Computed values

| Compound | Space group | Case | Method | Refractive index at 589 nm including excitonic effects |
|---|---|---|---|---|
| Sr3Ga3Ge2SbO14 | P321 | +3% biaxial strain in the (0001) plane | G0W0+BSE | 1.850 |